DFT results

When Sc2CF2 in R-3m (sheared by +1.5% between the [11-20] and [0001] axes) is calculated with rev-vdW-DF2, the theoretical band gap is 1.0 eV.
We ran PET-OMat-S (machine-learned potential) on Co2NiCu in P21/m (ε_[100] = -1.5%, uniaxial) and found that its total energy per atom referenced to zero strain is 1.684 meV atom⁻¹ and its uniaxial stress (+ tensile, − compressive) is -3.234 GPa.